Simulation summary

P on Si's site near Si on Co's site in cobalt monosilicide (P213) was studied in RPBE (remark: not checked against measurements; may not be converged with the cell's size), where its formation energy relative to that of P on Co's site equals -0.59 eV.